Computed values

At the transition-state theory on r²SCAN+rVV10 level, the reaction CCTBA → Co2(CO)5(C6H10)* + CO* (CCTBA = dicobalt hexacarbonyl tert-butylacetylene) at a full inhibitor layer of aniline (bound by aniline → C6H6N* + ½ H2; 4.5 per nm²), less one molecule per cell, on bare TiN(100) (1.78 nm² cell, gas at 10 Pa) (remark: not checked against measurements; with estimated vibrations) shows an Arrhenius activation energy of the surface reaction starting from the adsorbed state at 250 °C of 1.34 eV, a log10(A / s⁻¹) for the reaction from the adsorbed state at 250 °C of 12.9, a log10 of the surface reaction rate constant relative to the adsorbed state, k in s⁻¹, T = 250 °C of 0.0, a common logarithm of the rate coefficient for the reverse process (per second) at 250 °C of 12.4 and a log10 of the site-normalized forward reaction rate in s⁻¹ at 250 °C, treating the reaction as irreversible of -7.6. According to transition-state theory on HSE06-D3(BJ)//r²SCAN+rVV10, HfCl4 adsorbed on a full inhibitor layer of dichlorodimethylsilane (bound by SiMe2Cl2 + H* → SiC2H6Cl* + HCl; 3.3 per nm²) on amorphous HfO2 surface bearing 6.7 OH groups per nm² (1.19 nm² supercell) (remark: not checked against measurements; one patch of a glass that a learned potential made; with estimated vibrations) has an Arrhenius E_des for intact molecular desorption at 250 °C of 0.86 eV, a decadic logarithm of the molecular desorption rate constant in s⁻¹ at 150 °C of 8.0, a decadic logarithm of the molecular desorption rate constant in s⁻¹ at 250 °C of 9.9 and a decadic logarithm of the molecular desorption rate constant in s⁻¹ at 350 °C of 11.2. At the transition-state theory on HSE06-D3(BJ)//r²SCAN+rVV10 level, the reaction Si-H* + RuCp2 → Si-Ru(C5H5)* + CpH (RuCp2 = bis(cyclopentadienyl)ruthenium) on SiO2(101) in the α-cristobalite phase functionalized with Si-H groups at 4.9 nm⁻² (at a gas pressure of 10 Pa, in a 1.63 nm² simulation cell) (remark: r2SCAN+rVV10 missed its lab check on sticking probabilities) shows an Arrhenius activation energy of the surface reaction starting from the adsorbed state at 250 °C of 2.45 eV, a log10 of the surface reaction rate constant relative to the adsorbed state, k in s⁻¹, T = 250 °C of -10.1, a common logarithm of the rate coefficient for the reverse process (per second) at 250 °C of 11.6 and a log10 of the reaction probability per impingement at T = 250 °C of -22.5. At the transition-state theory on optB88-vdW//r²SCAN+rVV10 level, the reaction [C6H17N2Si]* + Ru(cymene)(chd) → [C6H17N2Si]Ru(cymene)* + chd (Ru(cymene)(chd) = (1,3-cyclohexadiene)(p-cymene)ruthenium) at a full inhibitor layer of bis(dimethylamino)dimethylsilane (bound by SiMe2(NMe2)2 → SiC6H17N2* + ½ H2; 1.9 per nm²) on bare Ru(0001) (1.57 nm² cell, gas at 10 Pa) (remark: not checked against measurements; no saddle was found; the products lie above the transition state; with estimated vibrations) shows a base-10 logarithm of the per-site net rate in s⁻¹ at 150 °C, assuming no competing reactions of -26.3, a base-10 logarithm of the per-site net rate in s⁻¹ at 250 °C, assuming no competing reactions of -20.9 and a base-10 logarithm of the per-site net rate in s⁻¹ at 350 °C, assuming no competing reactions of -17.3. At the transition-state theory on rev-vdW-DF2//r²SCAN+rVV10 level, the reaction [C8H17O3P]H* + Ru(EtCp)2 → [C8H17O3P]Ru(EtCp)* + EtCpH (Ru(EtCp)2 = bis(ethylcyclopentadienyl)ruthenium) at a full inhibitor layer of octylphosphonic acid (bound by OctPO3H2 → PC8H18O3* + ½ H2; 5.4 per nm²), less one molecule per cell, on clean copper (111) surface (at a gas pressure of 10 Pa, in a 1.48 nm² simulation cell) (remark: not checked against measurements; from a constrained structure, not a true saddle; the final products' energy is unknown; the reference layer relaxed to a lower form; with estimated vibrations) shows a base-10 logarithm of the per-site net rate in s⁻¹ at 150 °C, assuming no competing reactions of -84.6, a base-10 logarithm of the per-site net rate in s⁻¹ at 250 °C, assuming no competing reactions of -68.6 and a base-10 logarithm of the per-site net rate in s⁻¹ at 350 °C, assuming no competing reactions of -57.6.